First-principles data

Calculations on an O atom (bonded to 4 Zn; 2.94 Å from the defect) at an O vacancy holding one H (charge +1; as H on metal; the missing O was bonded to 1 Ga and 3 Zn; nearest metals Zn at 1.7 Å, Zn at 2.3 Å, Zn at 2.5 Å, Zn at 2.6 Å and Ga at 3.3 Å) in amorphous Ga-Zn oxide (Ga:Zn = 1:2) with DFT-r2SCAN (remark: not checked against measurements; a learned potential made the glass; includes a lasting rearrangement of the glass; without the cell's charged background, about 0.2 eV higher per unit of positive charge; with the core hole its sign may differ) yield an initial-state oxygen 1s core-electron binding energy minus its mean value in the film without defects of -0.40 eV and an initial-state contribution to the O 1s binding energy shift, referenced to the same atom with no defect present of 0.20 eV.